Calculated properties

compound & case & theory & remark & result \\
\hline
baddeleyite-type HfO2 & complex formed by Nb at the Hf position and Sr at the Hf position, lowest formation energy configuration for each q & DD-r2SCAN & the supercell may bias an open shell's anisotropy; not checked against measurements & lowest principal value of the elastic dipole (positive if it expands the crystal) (charge -2, Fermi level at the valence band top) 10.6 eV; middle principal value of the elastic dipole (positive if it expands the crystal) (charge -2, Fermi level at the valence band top) 16.0 eV; highest principal value of the elastic dipole (positive if it expands the crystal) (charge -2, Fermi level at the valence band top) 25.0 eV \\
hydroxylated α-cristobalite SiO2(101) (single silanols, 4.9 OH/nm²) & band of the torsion of OH bonded to Ta (mixed with the Ta-O stretch of OH bonded to Ta; the higher in wavenumber of 2 such; one mode per cell) at the reacting site before the step Ta-O-H* + HfCl4 → Ta-O-HfCl3* + HCl (earlier: TaCl5 binds at O-H and loses Cl as HCl, then H2O replaces the grafted group's Cl with OH, releasing HCl (four times)), simulation cell of 1.6 nm² & rev-vdW-DF2 & not checked against measurements; less sure, as it couples to atoms that were held & infrared intensity (per cell, field normal to the surface) 19 km/mol \\